Simulation summary

polar orthorhombic (Pca21) HfO2 with Si on 6.25% of the cation sites, (111) film, ε_xx = ε_yy = 0%, single SQS cell (Hf30Si2O64), lowest unconstrained switching pathway found, 32 f.u. switched
functional: r2SCAN
remark: not checked against measurements
ferroelectric switching barrier: 16.8 meV per formula unit

wz-Ga0.75Sc0.25N with a cation-site La concentration of 16.7%, stress-free, single Ga28Sc12La8N48 special quasirandom structure, lowest-barrier path found without constraints for polarization reversal in 48 formula units
functional: r2SCAN
remark: not checked against measurements
ferroelectric switching barrier: 32.1 meV per formula unit

wz-ZnO with a cation-site Cd concentration of 4.17%, stress-free, single Zn46Cd2O48 special quasirandom structure, lowest-barrier path found without constraints for polarization reversal in 48 formula units
functional: HSE06 on r²SCAN+rVV10 geometries
remark: not checked against measurements
ferroelectric switching barrier: 51.7 meV per formula unit

polar Pca2₁ phase of Hf0.5Zr0.5O2 with 6.25 cat.% Sc and compensating vacancies on 1.56% of O sites, (001) layer under equibiaxial strain of -3%, one Hf15Zr15Sc2O63 special quasi-random cell, domain-wall-free polarization reversal through the tetragonal phase
functional: HSE06 on r²SCAN+rVV10 geometries
remark: not checked against measurements
ferroelectric switching barrier: 43.8 meV per formula unit

wurtzite GaN with Gd on 8.33% of the cation sites, (0001) film at +1% biaxial strain, one quasi-random Ga44Gd4N48 cell, lowest unconstrained path found for polarization reversal in 48 formula units
functional: PBEsol
remark: not checked against measurements
ferroelectric switching barrier: 89.6 meV per formula unit

ZrO2 (polar orthorhombic, No. 29) doped with Y and Nb on 6.25% and 6.25% of the cation sites respectively, zero stress, single Zr28Y2Nb2O64 SQS cell, homogeneous polarization switching with polar and spacer layers interchanged
functional: LDA
remark: not checked against measurements
ferroelectric switching barrier: 32.6 meV per formula unit
energy of the switched state referenced to the as-built state, dopants staying on the same sites: -1.3 meV per formula unit
half the switched polarization along c: 56.2 μC/cm²

polar orthorhombic (Pca21) Hf0.5Zr0.5O2 with Ce on 6.25% of the cation sites, stress-free, one quasi-random Hf15Zr15Ce2O64 cell, lowest unconstrained path found for polarization reversal in 32 formula units
functional: LDA
remark: not checked against measurements; its saddle is one of uniform reversal
ferroelectric switching barrier: 41.5 meV per formula unit

polar Pca2₁ phase of ZrO2 with 6.25 cat.% Y and compensating vacancies on 1.56% of O sites, (111) film, +2% biaxial strain, Zr30Y2O63 SQS cell, homogeneous polarization switching via Pbcm with O crossing the cation planes
functional: HSE06 on r²SCAN+rVV10 geometries
remark: not checked against measurements
ferroelectric switching barrier: 176.9 meV per formula unit

polar orthorhombic (Pca21) ZrO2 with Ce on 6.25% of the cation sites, (111) film, +3% biaxial strain, Zr30Ce2O64 SQS cell, homogeneous polarization switching via Pbcm with O crossing the cation planes
functional: r²SCAN+rVV10
remark: not checked against measurements
ferroelectric switching barrier: 158.5 meV per formula unit
energy of the switched state referenced to the as-built state, dopants staying on the same sites: -8.8 meV per formula unit
half the switched polarization along c: 77.4 μC/cm²
out-of-plane spontaneous polarisation: 43.6 μC/cm²

wurtzite-type ZnO, (0001) film biaxially strained by -3%, P reversal in 48 f.u., lowest path found, path unconstrained
functional: LDA
remark: not checked against measurements
ferroelectric switching barrier: 84.5 meV per formula unit

polar Pca2₁ phase of HfO2 with 6.25 cat.% B and compensating vacancies on 1.56% of O sites, fully relaxed, one Hf30B2O63 SQS, uniform switching through the tetragonal P4_2/nmc structure
functional: r2SCAN
remark: not checked against measurements; the tetragonal structure is distorted
ferroelectric switching barrier: 78.1 meV per formula unit
energy of the switched state referenced to the as-built state, dopants staying on the same sites: 16.6 meV per formula unit
half the switched polarization along c: 46.6 μC/cm²

Al-doped ferroelectric orthorhombic HfO2 (Pca2_1, 12.5% of cation sites) with charge-compensating vacancies on 3.12% of the O sites and the dopants successively filling adjacent cation planes perpendicular to the a axis, free of stress, Hf28Al4O62 per cell, coherent 180° polarization switching through the tetragonal (t) phase
functional: HSE06 on r²SCAN+rVV10 geometries
remark: not checked against measurements; the tetragonal structure is distorted
ferroelectric switching barrier: 46.5 meV per formula unit